Simulation summary

1. zinc blende Zn0.67Mg0.33O with La on 4.17% of the cation sites and compensating vacancies on 2.08% of the cation sites, stress-free, one quasi-random Zn29Mg16La2O48 cell: HSE06 on r2SCAN+rVV10 geometries (remark: not checked against measurements) ΔE<sub>VBM</sub> with respect to the wurtzite phase (aligned at anion sites) -0.09 eV, E<sub>CBM</sub> − E<sub>CBM</sub>(wurtzite), aligned at the anions -0.11 eV
2. In-doped rocksalt ZnO with In on 12.5% of cation sites and charge-compensating cation vacancies on 6.25%, stress-free, one quasi-random Zn39In6O48 cell: HSE06 on r2SCAN+rVV10 geometries (remark: not checked against measurements) ΔE<sub>VBM</sub> with respect to the wurtzite phase (aligned at anion sites) -0.02 eV, E<sub>CBM</sub> − E<sub>CBM</sub>(wurtzite), aligned at the anions 0.25 eV
3. rock salt GaN with Zn on 6.25% of the cation sites and W on 2.08% of the cation sites, stress-free, one quasi-random Ga44Zn3WN48 cell: HSE06 on r2SCAN+rVV10 geometries (remark: not checked against measurements) ΔE<sub>VBM</sub> with respect to the wurtzite phase (aligned at anion sites) -0.09 eV, E<sub>CBM</sub> − E<sub>CBM</sub>(wurtzite), aligned at the anions -0.59 eV
4. flat-constrained layered hexagonal ZnO with 4.17% S substitution on the anion sublattice, stress-free, Zn48O46S2 cell: HSE06 on r2SCAN+rVV10 geometries (remark: not checked against measurements) ΔE<sub>VBM</sub> with respect to the wurtzite phase (aligned at anion sites) 0.17 eV, E<sub>CBM</sub> − E<sub>CBM</sub>(wurtzite), aligned at the anions 0.03 eV
5. Ce-doped layered hexagonal ZnO with charge-compensating cation vacancies (Ce on 2.08%, vacancies on 2.08% of cation sites), layers held flat, stress-free, one quasi-random Zn46CeO48 cell: HSE06 on r2SCAN+rVV10 geometries (remark: not checked against measurements) ΔE<sub>VBM</sub> with respect to the wurtzite phase (aligned at anion sites) -0.09 eV, E<sub>CBM</sub> − E<sub>CBM</sub>(wurtzite), aligned at the anions 0.04 eV
6. zinc blende AlN with Be on 8.33% of the cation sites and Hf on 8.33% of the cation sites, stress-free, one quasi-random Al40Be4Hf4N48 cell: HSE06 on r2SCAN+rVV10 geometries (remark: not checked against measurements) ΔE<sub>VBM</sub> with respect to the wurtzite phase (aligned at anion sites) -0.05 eV, E<sub>CBM</sub> − E<sub>CBM</sub>(wurtzite), aligned at the anions -0.39 eV
7. layered hexagonal (held flat) Al0.75Sc0.25N with Mg on 8.33% of the cation sites and Si on 8.33% of the cation sites, stress-free, one quasi-random Al28Sc12Si4Mg4N48 cell: HSE06 on r2SCAN+rVV10 geometries (remark: not checked against measurements) ΔE<sub>VBM</sub> with respect to the wurtzite phase (aligned at anion sites) 0.80 eV, E<sub>CBM</sub> − E<sub>CBM</sub>(wurtzite), aligned at the anions -0.08 eV
8. rock-salt GaN co-doped with 4.17 at.% Sr and 4.17 at.% Hf (cation basis), stress-free, one quasi-random Ga44Sr2Hf2N48 cell: HSE06 on r2SCAN+rVV10 geometries (remark: not checked against measurements) ΔE<sub>VBM</sub> with respect to the wurtzite phase (aligned at anion sites) 0.05 eV, E<sub>CBM</sub> − E<sub>CBM</sub>(wurtzite), aligned at the anions -1.07 eV
9. layered hexagonal (held flat) AlN with Ga on 4.17% of the cation sites and Y on 4.17% of the cation sites, stress-free, one quasi-random Al44Ga2Y2N48 cell: HSE06 on r2SCAN+rVV10 geometries (remark: not checked against measurements) ΔE<sub>VBM</sub> with respect to the wurtzite phase (aligned at anion sites) 1.18 eV, E<sub>CBM</sub> − E<sub>CBM</sub>(wurtzite), aligned at the anions 0.19 eV
10. rock-salt AlN co-doped with 8.33 at.% Sr and 8.33 at.% Ge (cation basis), stress-free, one quasi-random Al40Sr4Ge4N48 cell: HSE06 on r2SCAN+rVV10 geometries (remark: not checked against measurements) ΔE<sub>VBM</sub> with respect to the wurtzite phase (aligned at anion sites) 0.00 eV, E<sub>CBM</sub> − E<sub>CBM</sub>(wurtzite), aligned at the anions 0.37 eV
11. layered hexagonal BeO doped with 41.7 cat% Zn, held flat, stress-free, one quasi-random Be28Zn20O48 cell: HSE06 on r2SCAN+rVV10 geometries (remark: not checked against measurements) ΔE<sub>VBM</sub> with respect to the wurtzite phase (aligned at anion sites) 0.07 eV, E<sub>CBM</sub> − E<sub>CBM</sub>(wurtzite), aligned at the anions -0.19 eV
12. (Mg, Hf) co-doped layered hexagonal Al<sub>0.75</sub>Sc<sub>0.25</sub>N with 2.08% Mg and 2.08% Hf on the cation sites, layers held flat, stress-free, one quasi-random Al34Sc12HfMgN48 cell: HSE06 on r2SCAN+rVV10 geometries (remark: not checked against measurements) ΔE<sub>VBM</sub> with respect to the wurtzite phase (aligned at anion sites) 1.22 eV, E<sub>CBM</sub> − E<sub>CBM</sub>(wurtzite), aligned at the anions -0.45 eV
13. zinc-blende-type Al<sub>0.67</sub>Sc<sub>0.33</sub>N alloyed with Ca and Si at cation fractions of 2.08% and 2.08%, respectively, stress-free, one quasi-random Al30Sc16SiCaN48 cell: HSE06 on r2SCAN+rVV10 geometries (remark: not checked against measurements) ΔE<sub>VBM</sub> with respect to the wurtzite phase (aligned at anion sites) 0.34 eV, E<sub>CBM</sub> − E<sub>CBM</sub>(wurtzite), aligned at the anions -0.85 eV
14. rock salt AlN with In on 8.33% of the cation sites and La on 8.33% of the cation sites, stress-free, one quasi-random Al40In4La4N48 cell: HSE06 on r2SCAN+rVV10 geometries (remark: not checked against measurements) ΔE<sub>VBM</sub> with respect to the wurtzite phase (aligned at anion sites) 0.11 eV, E<sub>CBM</sub> − E<sub>CBM</sub>(wurtzite), aligned at the anions 0.23 eV
15. rock-salt AlN co-doped with 16.7 at.% B and 16.7 at.% Lu (cation basis), stress-free, one quasi-random Al32B8Lu8N48 cell: HSE06 on r2SCAN+rVV10 geometries (remark: not checked against measurements) ΔE<sub>VBM</sub> with respect to the wurtzite phase (aligned at anion sites) -0.05 eV, E<sub>CBM</sub> − E<sub>CBM</sub>(wurtzite), aligned at the anions -0.34 eV
16. zinc-blende-type AlN alloyed with Li and Si at cation fractions of 12.5% and 25%, respectively, stress-free, one quasi-random Al30Si12Li6N48 cell: HSE06 on r2SCAN+rVV10 geometries (remark: not checked against measurements) ΔE<sub>VBM</sub> with respect to the wurtzite phase (aligned at anion sites) 0.51 eV, E<sub>CBM</sub> − E<sub>CBM</sub>(wurtzite), aligned at the anions -1.01 eV